IrInO4 (space group P2_1/c) / r2SCAN / mean separation ⟨d⟩ between indium and its 6 closest neighbors 2.159 Å
Sr2Pd4InGa (space group C2/c) / r2SCAN / mean separation ⟨d⟩ between indium and its 6 closest neighbors 2.722 Å / mean separation ⟨d⟩ between gallium and its 6 closest neighbors 2.575 Å
AlIn3Ga2Te6 (space group Cm) / r2SCAN / mean separation ⟨d⟩ between indium and its 6 closest neighbors 3.083 Å / mean separation ⟨d⟩ between aluminum and its 6 closest neighbors 2.900 Å
InGaSb2Se2Te4 (space group Pm) / rev-vdW-DF2 / mean separation ⟨d⟩ between indium and its 6 closest neighbors 2.971 Å / mean separation ⟨d⟩ between gallium and its 6 closest neighbors 2.938 Å